Computed values

| crystal | system | theory | result |
|---|---|---|---|
| tetragonal (P42/nmc) Hf0.5Zr0.5O2 with uncompensated O vacancies on 4.69% of the O sites | stress-free, Hf16Zr16O61 SQS supercell, one configuration | r2SCAN+rVV10 | Z*(Hf), mean 5.43 e; Z*(Zr), mean 4.99 e; Z*(O), mean -2.73 e |
| monoclinic (P21/c) Hf0.25Zr0.75O2 with uncompensated vacancies on 6.25% of the O sites | stress-free, one quasi-random Zr24Hf8O60 cell | r2SCAN+rVV10 | Z*(Hf), mean 5.48 e; Z*(Zr), mean 4.94 e; Z*(O), mean -2.71 e |
| P21/c HfO2 | εxx = εyy = +2% referred to the polar phase's (011) plane, this phase's own lowest-energy orientation | r2SCAN+rVV10 | Z*(Hf), mean 5.17 e; Z*(O), mean -2.58 e |
| P21/c Hf0.5Zr0.5O2 | epitaxial constraint: polar phase (111), biaxial strain +2%, orientation of lowest energy for this phase, 1 SQS, Hf16Zr16O64 | r2SCAN+rVV10 | Z*(Hf), mean 5.20 e; Z*(Zr), mean 5.27 e; Z*(O), mean -2.62 e |
| o-HfO2 (Pca2₁, polar) with 3.12% of O sites vacant and uncompensated | Hf32O62 cell, film with (111) orientation at 0% equibiaxial strain | r2SCAN+rVV10 | Z*(Hf), mean 5.13 e; Z*(O), mean -2.65 e |
| vacancy-compensated, anion-doped Pca2₁ Hf0.5Zr0.5O2 with N on 6.25% of anion sites and 3.12% of O sites empty | stress-free, Hf16Zr16O58N4 SQS supercell, one configuration | r2SCAN+rVV10 | Z*(Hf), mean 5.21 e; Z*(Zr), mean 5.30 e; Z*(N), mean -3.25 e; Z*(O), mean -2.67 e |
| polar orthorhombic (Pca21) HfO2 with N on 9.38% of the anion sites and compensating vacancies on 4.69% of the O sites | stress-free, Hf32O55N6 cell | r2SCAN+rVV10 | Z*(Hf), mean 5.13 e; Z*(O), mean -2.64 e; Z*(N), mean -3.18 e |
| o-HfO2 (Pca2₁, polar) with 1.56% of O sites vacant and uncompensated | Hf32O63 cell, film with (111) orientation at +2% equibiaxial strain | r2SCAN+rVV10 | Z*(Hf), mean 5.17 e; Z*(O), mean -2.62 e |